First-principles data

Hf8GeTe7Se32 [C2/m, No. 12] was studied in vdW-DF-cx, where its volume per atom equals 25.7 Å^3/atom. Within DFT-r2SCAN, BaPdAl [Pbcm] is found to have a calculated density of 5.97 g/cc, an energy above the convex hull of competing phases of 34 meV/atom, an E_coh of 3.85 eV per atom and a Fermi-level density of states of 0.44 per eV per atom. CNSOF5 [P-1, No. 2] was studied in r2SCAN+rVV10, where its calculated density equals 2.55 g/cc, its energy above the convex hull of competing phases equals 264 meV/atom and its E_coh equals 3.88 eV per atom. Co3Ga2 [P4/mmm, No. 123] was studied in DFT-r2SCAN, where its rms Fermi velocity equals 4.18 10⁵ m/s, its intraband plasma frequency for a-axis polarisation equals 4.91 eV, its b-axis plasma frequency equals 4.91 eV and its c-axis plasma frequency equals 2.65 eV. Within DFT-r2SCAN, Ag2CuPO4 [P1, No. 1] is found to have a K0 of 79 GPa. lead(II) arsenite (PbAs2O4) [P21/c, No. 14] was studied in DFT-HSE06, where its calculated smallest valence-to-conduction band separation at the same k-point equals 3.97 eV and its calculated fundamental gap including spin–orbit effects equals 3.79 eV. K2Pb2O3 [I213] was studied in G0W0 with spin-orbit coupling, where its calculated electronic band gap equals 2.31 eV. Sn(PO4)(OH) [P-1, No. 2] was studied in DFT-HSE06, where its net magnetic moment μ equals 0.00 μB/atom. Within r2SCAN+rVV10, CrUSe4 [P2/m] is found to have a calculated density of 6.57 g/cc, an energy above the convex hull of competing phases of 50 meV/atom and an E_coh of 4.51 eV per atom. As on Se's site in KLiSe [P4/nmm] was studied in the study of a defect (r2SCAN+rVV10, against HSE06's band edges), where its ΔEf of the defect at midgap under optimal growth conditions for its formation equals 0.72 eV. LiFeSi3O8 [P-1] was studied in r2SCAN+U, where its net magnetic moment μ equals 0.00 μB/atom. Within r2SCANh, NaCu11(PO4)4 [Cm, No. 8] (spin-restricted) is found to have a ΔEf of -1.41 eV per atom.